DFT results

r2SCAN meta-GGA gives NaPdZn [Cmcm] a density of 6.18 g/cm³, an energy above competing phases of 85 meV/atom, a cohesive energy of 2.53 eV/atom and a states at Fermi level of 0.29 per eV per atom.
DFT (PBEsol) predicts that the (10-13) facet of NbV$_{3}$Cr$_{4}$Al$_{4}$ [No. 164] has a surface energy of 2.44 J/m².
DFT (PBEsol) gives chalcopyrite ZnSnN$_{2}$ a density of 6.58 g/cm³, an energy above competing phases of 6 meV/atom and a states at Fermi level of 0.00 per eV per atom.
r2SCAN meta-GGA gives Hf$_{3}$ZrCrFeAl$_{6}$ [No. 156] a volume of 16.9 Å³ per atom.